Simulation summary

When fcc copper (100) surface with one adsorbed fluorine atom per cell (in-plane cell area 102 Å²) is calculated with PBEsol + Boltzmann transport (remark: the same calculation in r2SCAN missed its lab check), the surface diffuseness 1 − p (0 = fully specular) is 0.160, the (ρ − ρ_bulk)·d per surface of a thick film is 1.84 μΩ cm nm, the diffuse scattering cross section per defect is 15.7 Å² and the rise in ρd above the clean-surface value, normalised to one defect per nm² is 1.81 μΩ cm nm. We ran PBEsol + Boltzmann transport on Pnma Rh2Si(010) with one adsorbed O atom per cell (in-plane cell area 80 Å²) (remark: the same calculation in r2SCAN missed its lab check on pure metals; a wider cell would probably scatter more) and found that its surface diffuseness 1 − p (0 = fully specular) is 0.650, its surface-scattering contribution to the resistivity–thickness product per surface, thick-film limit, averaged over current directions is 14.77 μΩ cm nm, its thickness-normalized surface resistivity contribution, Δρ·t per surface, thick film, [100] current direction is 19.97 μΩ cm nm, its thickness-normalized surface resistivity contribution, Δρ·t per surface, thick film, [001] current direction is 9.59 μΩ cm nm, its diffuse scattering cross section per defect is 17.4 Å² and its rise in ρd above the clean-surface value, normalised to one defect per nm² is 3.95 μΩ cm nm. When step-free, uncovered RuAl(211) surface (CsCl prototype) (smallest surface unit cell) is calculated with LAK + Boltzmann transport (remark: the same calculation in r2SCAN missed its lab check on pure metals), the surface diffuseness 1 − p (0 = fully specular) is 0.759, the surface-scattering contribution to the resistivity–thickness product per surface, thick-film limit, averaged over current directions is 8.38 μΩ cm nm, the thickness-normalized surface resistivity contribution, Δρ·t per surface, thick film, [01-1] current direction is 7.37 μΩ cm nm, the thickness-normalized surface resistivity contribution, Δρ·t per surface, thick film, [1-1-1] current direction is 9.38 μΩ cm nm, the surface diffuseness 1 − p of the unrelaxed structure (0 = fully specular) is 0.791 and the slope of film resistivity versus inverse thickness per surface, thick-film limit, if surface scattering were fully diffuse is 11.03 μΩ cm nm. We ran PBEsol + Boltzmann transport on Al-terminated CsCl-type NiAl(100) with one adsorbed Ti atom per cell (131 Å² surface cell) (remark: the same calculation in r2SCAN missed its lab check on pure metals) and found that its surface diffuseness 1 − p (0 = fully specular) is 0.364, its (ρ − ρ_bulk)·d per surface of a thick film is 4.18 μΩ cm nm, its diffuse scattering cross section per defect is 44.8 Å² and its rise in ρd above the clean-surface value, normalised to one defect per nm² is 5.13 μΩ cm nm. When fcc rhodium (100) surface with one adsorbed aluminum atom per cell (in-plane cell area 116 Å²) is calculated with r2SCAN + Boltzmann transport (remark: this method missed its lab check), the surface diffuseness 1 − p (0 = fully specular) is 0.484, the (ρ − ρ_bulk)·d per surface of a thick film is 3.22 μΩ cm nm, the diffuse scattering cross section per defect is 8.7 Å² and the rise in ρd above the clean-surface value, normalised to one defect per nm² is 0.58 μΩ cm nm. When a fluorite CoSi2(110) slab carrying one O adatom per surface supercell (in-plane cell area 120 Å²) is calculated with r2SCAN + Boltzmann transport (remark: this method missed its lab check on pure metals; the bare face reconstructs in this cell), the surface diffuseness 1 − p (0 = fully specular) is 0.447, the surface-scattering contribution to the resistivity–thickness product per surface, thick-film limit, averaged over current directions is 7.76 μΩ cm nm, the thickness-normalized surface resistivity contribution, Δρ·t per surface, thick film, [1-10] current direction is 5.56 μΩ cm nm, the thickness-normalized surface resistivity contribution, Δρ·t per surface, thick film, [001] current direction is 10.04 μΩ cm nm, the diffuse scattering cross section per defect is 17.7 Å² and the rise in ρd above the clean-surface value, normalised to one defect per nm² is 3.08 μΩ cm nm. When the bare, flat (100) face of bcc tungsten (in-plane cell area 161 Å²) is calculated with PBEsol + SOC + Boltzmann transport (remark: the same calculation in r2SCAN missed its lab check; the bare face reconstructs in this cell), the surface diffuseness 1 − p (0 = fully specular) is 0.421, the (ρ − ρ_bulk)·d per surface of a thick film is 8.51 μΩ cm nm, the surface diffuseness 1 − p of the unrelaxed structure (0 = fully specular) is 0.584 and the slope of film resistivity versus inverse thickness per surface, thick-film limit, if surface scattering were fully diffuse is 20.21 μΩ cm nm. When face-centered cubic Ir(100) with a commensurate 1×1 adlayer of atomic hydrogen (one atom per cell) (smallest surface unit cell) is calculated with LAK + Boltzmann transport (remark: the same calculation in r2SCAN missed its lab check; the layer's order was imposed; the layer has no moiré or disorder to scatter from), the surface diffuseness 1 − p (0 = fully specular) is 0.224 and the (ρ − ρ_bulk)·d per surface of a thick film is 1.68 μΩ cm nm.